{"compound": "BaFeRhO6", "space_group": "P312", "system": "at 1.5 GPa", "method": "HSE06", "remark": "doubtful", "net spin moment [Bohr magnetons per atom]": 0.11}